Q: What does PBEsol give for the band of the rock of CH3 bonded to C (the highest in wavenumber of 4 such; one mode per cell) at the reacting site after the step AlMe2(OiPr) → AlMe(OiPr)* + Me* on bare Ru(0001) surface (1.0 nm² per periodic cell) (remark: such values missed their lab check in r2SCAN+rVV10; the product may have lower forms)?
A: The harmonic wavenumber is 1127 cm-1.

Q: What does rev-vdW-DF2 give for the band of the Si-O stretch of OH bonded to Hf and Si (mixed with the bend of OH bonded to Si; motion of the slab's own bonds; one mode per cell) at the reacting site after the step O-HfCl3* + Me2NNH2 → O-HfCl2(NHNMe2)* + HCl (earlier: HfCl4 binds at O-H and loses Cl as HCl) on α-cristobalite SiO2(101) with 4.9 single silanols per nm² (1.6 nm² cell) (remark: such values missed their lab check in r2SCAN+rVV10; the product may have lower forms)?
A: The harmonic wavenumber is 826 cm-1.

Q: What does PBEsol at r2SCAN's lattice give for C on Al's site next to Ga on Al's site in alpha-Al2O3 in R-3c (charge +3, C1 symmetry, local vibrational mode: the highest of 3) (remark: its lab check passed, but had no case like this)?
A: The harmonic wavenumber is 1404 cm-1.

Task: estimate the PBEsol result for the band of the twist of SiH2 bonded to Cl and Ge (one mode per cell) at the reacting site after the step SiH3Cl(g) → SiH2Cl* + H* (at the two atoms of one dimer (bare Si and bare Ge)) on clean 2×1-reconstructed Si(001) surface (2.4 nm² per periodic cell) (remark: the product may have lower forms).
Answer: harmonic wavenumber 639 cm-1

Q: What does PBEsol at r2SCAN's lattice give for Mg on Hf's site next to S on O's site in monoclinic HfO2 in P21/c (charge +4, at a 3-fold site of O, C1 symmetry, local vibrational mode: the 2nd highest of 2) (remark: its lab check passed, but had no case like this)?
A: The harmonic wavenumber is 956 cm-1.

Task: estimate the r2SCAN+rVV10 result for a gain peak (mostly the bend of NH bonded to two Si) in the infrared difference spectrum (after less before, reacting groups only, field normal to the surface, 20 cm-1 line width) of the step N-H* + SiMe3Cl → N-SiMe3* + HCl on β-Si3N4(0001) covered with NH2 (6.0 nm⁻²) and NH (6.0 nm⁻²) (1.5 nm² per periodic cell) (remark: such values missed their lab check in r2SCAN+rVV10; the product may have lower forms).
Answer: harmonic wavenumber 1273 cm-1

Task: estimate the PBEsol at r2SCAN's lattice result for a defect pair of interstitial H and a substitutional Ge atom in C in Fd-3m, #227 (charge +1, C1 symmetry, local vibrational mode: the 2nd highest of 2).
Answer: harmonic wavenumber (96-site cell, one k-point) 1835 cm-1

Q: What does RPBE at r2SCAN's lattice give for a defect pair of S replacing N and B replacing Ga in GaN (charge +1, Cs symmetry, local vibrational mode: the 2nd highest of 8)?
A: The harmonic wavenumber is 807 cm-1.

Q: What does rev-vdW-DF2 give for the band of the O-H stretch of weakly hydrogen-bonded OH bonded to three La (the higher in wavenumber of 2 such; 2 modes per cell) at the reacting site after the step O-H* + HfCl4 → O-HfCl3* + HCl on hydroxylated h-La2O3(0001) (10.0 OH nm⁻²) (1.2 nm² per periodic cell) (remark: such values missed their lab check in r2SCAN+rVV10; one of several forms of this termination; the product may have lower forms)?
A: The harmonic wavenumber (intensity-weighted mean) is 3630 cm-1.

Q: What does HSE06 at r2SCAN's lattice give for a defect pair of interstitial H and N replacing O in tetragonal rutile SnO2 (charge 0, Cs symmetry, local vibrational mode: the highest of 4, mainly a stretch of N-H)?
A: The harmonic wavenumber is 3419 cm-1.

Task: estimate the r2SCAN result for a defect pair of an As vacancy and Si replacing As in GaAs (charge 0, C1 symmetry, local vibrational mode: the 2nd highest of 3).
Answer: harmonic wavenumber 402 cm-1, harmonic wavenumber (64-site cell, one k-point) 397 cm-1 and harmonic wavenumber (³⁰Si in place of ²⁸Si at the defect's Si) 391 cm-1

Q: What does PBEsol give for the band of the bend of OH bonded to Ga and In (one mode per cell) at the reacting site before the step O-H* + SiH3(NiPr2) → O-SiH3* + HNiPr2 on amorphous InGaZnO4 surface carrying 6.9 × 10¹⁴ OH/cm² (1.2 nm² per periodic cell) (remark: such values missed their lab check in r2SCAN+rVV10; one small patch, and a learned potential made the glass)?
A: The harmonic wavenumber is 922 cm-1.